Computed values

KSc5Se8 (C2/m) was studied in r2SCAN+rVV10, where its E_f equals -1.95 eV atom⁻¹.